Compound & Symmetry & System & Theory & Remark & Result \\
\hline
[Ge(C₆H₄NO₂)(OH)₄]⁻ dissolved in water & - & octahedral, singlet, ligand bound by 1 carboxyl O and 1 ring N; ligand, in any protonation state: picolinate & ωB97M-V/SMD//B3LYP-D4 with no outer waters & - & Wiberg bond order of the Ge–O(carboxyl) bond 0.37; Ge-N(ring) bond order (Wiberg) 0.37; lowest Wiberg index between germanium and a hydroxo ligand 0.61; highest WBI among the Ge–OH bonds 0.62 \\
AlRu & Pm3̄m, no. 221 & Sb diffusing by the vacancy mechanism, starting from Sb_Ru + V_Ru, lowest-energy pair with Sb moved to the Al site & DFT (r2SCAN) & not checked against measurements; an upper bound; activation energies built on it missed their lab check & activation energy for migration in three dimensions 2.82 eV; highest saddle-point energy for solute jumps, relative to the most stable solute–vacancy pair 1.97 eV \\
Si₅₂N₅₆H₁₆ model of Si-rich a-SiN:H with 13% hydrogen content & - & reaction Si-N + HCl → Si-Cl + H-N of one molecule with one Si-N bond, for cleavage of one 1.76 Å bond selected for a low saddle-point energy, between the attacked Si (bonded to 3 N, 1 Si) and the leaving N (bonded to 3 Si, at 106° and 117° to the bond) & PBE0-D3(BJ) on r2SCAN+rVV10 geometries & the glass is a bond-switching model; the highest of 2 saddles; the attacked bond doesn't fully break & calculated transition-state band gap at Γ 3.96 eV \\
zircon-type HfO₄Si & - & Si antisite on the Hf site next to a Si antisite on the Hf site (SiHf–SiHf), charge +1, spin 1/2, about C1 symmetry, nucleus: Hf with 8 O at 1.98 to 2.35 Å, 2.35 Å from the atom with the most spin & DD-PBE0 on HSE06 geometries & - & net spin within the atom's Voronoi cell -0.008 electrons \\
O vacancy near the interface between amorphous SiO₂ and monolayer MoS₂, SiO₂ on top & - & 2-coordinate site (bonded to Si) in a-SiO₂, 7.3 Å away from interface 2, electron chemical potential at the single-layer MoS₂ VBM, O₂ molecules as reservoir & r2SCAN+rVV10 & one site in one model; not converged with the cell's size; not checked against measurements & formation energy of the defect with charge q = +2 6.15 eV \\
ordered inverse spinel O₄SnZn₂ & P4₁22, no. 91 & substitutional Ba on the Sn site (BaSn), under the most favourable growth conditions for the dopant, Δμ_Ba = -5.59 eV and Δμ_Sn = -3.41 eV relative to the elemental phases & r2SCAN with HSE06 band edges & not converged with the cell's size; not checked against measurements & formation energy (charge +3, Fermi level at VBM) 4.08 eV; formation energy (charge +1, Fermi level at VBM) 5.16 eV; formation energy (charge -1, Fermi level at VBM) 7.43 eV; formation energy (charge -2, Fermi level at VBM) 9.38 eV; defect formation energy at mid-gap 5.79 eV \\
AlMo₃ & Pm3̄n, no. 223 & Sb diffusing by the vacancy mechanism, starting from Sb_Mo + V_Mo, lowest-energy pair with Sb moved to the Al site & optB86b-vdW on r2SCAN geometries & not checked against measurements; the host rearranges differently round the pair and the lone vacancy & solute–vacancy binding energy (positive = attractive) 1.72 eV \\
amorphous SiO2 with 4.1 OH per nm² & - & C atom (in a molecule with no bond to the surface; bonded to 3 H and Si; one of 3 alike) of intact adsorbed SiMe3F, coverage 0.69 per nm² & r2SCAN+rVV10 & one small patch, and a learned potential made the glass; the surface is metastable, as it has a lower form & C–H bond length 1.09 Å; C–Si bond length 1.85 Å; height above the topmost non-hydrogen atom of the adsorbate-free surface -0.6 Å \\